Computed values

fcc Al Σ5 (210)[001] symmetric tilt grain boundary with Ti segregant, 1.12 at/nm² of solute | r²SCAN (remark: this method missed its lab check) | energy change on moving the solute from its most stable bulk Al site to the most stable segregation site (negative if bound): -0.19 eV
hydroxyl-terminated monoclinic ZrO2(-111) with 4.5 bridging OH/nm², loaded with 3.0 HCl/nm², reaction HCl(g) → HCl(surface, split or whole), surface unit cell of 1.33 nm² | HSE06//r²SCAN+rVV10 (remark: not checked against measurements; a rebuilt layer, which a real surface needn't reach) | coverage-averaged reaction energy, 0 → this coverage: -1.56 eV | mean reaction energy between 1.5 nm⁻² and this coverage: -1.48 eV
reaction Al(CH3CH(CH2)CH3)(EtCp)* → Al(CH3CH(CH2)CH3)* + (EtCp)* on Al/Ir-terminated IrAl(110) | harmonic transition-state theory on optB88-vdW//rev-vdW-DF2 (remark: the same calculation in rev-vdW-DF2 missed its lab check on barriers; an adsorbate's ring lies on the surface, and has nearly left its metal) | log10 k_fwd (s⁻¹) at 200 °C: 11.2 | log10 k_fwd (s⁻¹) at 300 °C: 11.6 | log10 k_fwd (s⁻¹) at 400 °C: 11.9
reaction Ru(hfac)2(CO)2* → Ru(CF3C(O)CC(CF3)O)(hfac)(CO)2* + H* on Ru(0001) precovered with 0.6 hfac per nm², 1.59 nm² cell, hfac: hexafluoroacetylacetonate | RPBE//rev-vdW-DF2 | change in apparent activation energy relative to the clean surface, both measured from the gas phase: 0.41 eV
lead zirconate titanate 50/50 (Pb2ZrTiO6) (space group R3m), manganese atom occupying a titanium lattice site | DD-RSH-CAM (remark: this charge state isn't settled) | nearest-neighbour Mn–O distance, charge state -2: 2.08 Å | Δr(Mn) from the lattice site, q = -2: 0.04 Å | nearest-neighbour Mn–O distance, charge state -3: 2.08 Å | Δr(Mn) from the lattice site, q = -3: 0.02 Å
gas-phase reaction GeCl2F2 + HF → GeClF3 + HCl | transition-state theory with Eckart tunneling on CCSD(T)//ωB97X-D3(BJ) (remark: the same calculation in ωB97M-V missed its lab check on rates; its basis overbinds saddles with such heavy atoms, so the barrier is probably too low) | log10 of the high-pressure-limit rate constant (cm³ molecule⁻¹ s⁻¹) at 100 °C: -28.4 | log10 of the high-pressure-limit rate constant (cm³ molecule⁻¹ s⁻¹) at 200 °C: -25.2 | log10 of the high-pressure-limit rate constant (cm³ molecule⁻¹ s⁻¹) at 300 °C: -23.0 | log10 of the high-pressure-limit rate constant (cm³ molecule⁻¹ s⁻¹) at 400 °C: -21.5
interstitial O in amorphous Ga-Zn oxide (Ga:Zn = 2:1), at a site where it rests at charge 0 as a peroxide ion, with O bonded to Ga at 1.95 Å, Zn at 2.03 Å, Ga at 2.03 Å, and O bonded to Ga at 1.99 Å, Zn at 2.22 Å | HSE06 (relaxed in HSE06) (remark: a learned potential made the glass; not checked against measurements, and a related check on crystals missed; one site in one model; includes a lasting rearrangement of the glass; a lower form of another sort isn't counted) | charge-state transition level (−1/−2) under the CBM: 2.43 eV | charge-state transition level (−1/−2) referenced to the VBM: 0.81 eV
Zn/TaC(100) (single adatom, bare surface), non-reacted adsorption configuration | PBEsol (remark: the same calculation in r2SCAN+rVV10 missed its lab check) | binding energy relative to the free atom (positive = bound): 0.65 eV
α-cristobalite SiO2(101) with a single-silanol density of 4.9 nm⁻², band of the O-H stretch of hydrogen-bonded OH bonded to Hf and Si (one mode per cell) at the reacting site before the step O-HfCl3* + O → O-HfOCl2* + Cl (earlier: HfCl4 binds at O-H and loses Cl as HCl), 1.6 nm² supercell | rev-vdW-DF2 (remark: not checked against measurements) | infrared band strength per cell for out-of-plane polarisation: 0.7 km/mol
gaseous Ga(SH)3, name: tris(sulfanyl)gallium | binary-encounter-Bethe (BEB) theory on G0W0 levels//ωB97X-D3(BJ) (remark: this method missed its lab check) | total electron ionization (EI) cross-section maximum: 15.3 Å²
amorphous In-Zn oxide (In:Zn = 1:1), Zn atom (bonded to 4 O; 2.87 Å from the defect) at interstitial H (charge -1; as H on metal; nearest metals Zn at 1.7 Å, In at 1.9 Å, Zn at 2.9 Å, Zn at 3.3 Å and Zn at 3.4 Å) | r²SCAN (remark: such values missed their lab check; a learned potential made the glass; usually not the lowest form at this charge; includes a lasting rearrangement of the glass) | C_Q(⁶⁷Zn): -19.1 MHz | EFG tensor asymmetry: 0.37
inward diffusion of B at the ferromagnetic Ni(111) surface, 2.1 B atoms/nm², from its most stable site up to 2.15 Å deep to that 2.15 to 4.3 Å deep | BEEF-vdW on rescaled rev-vdW-DF2 geometries (remark: not checked against measurements) | overall activation energy (no ZPE): 1.67 eV